{"compound": "Zn at the Σ13 (31-40)[0001] symmetric tilt grain boundary in hcp Ru", "system": "substituting for Ru 0.9 Å from the boundary plane, one solute atom per 0.83 nm²", "method": "r²SCAN", "remark": "this method missed its lab check", "segregation energy from a substitutional site in bulk Ru (negative if bound) [eV]": -0.69}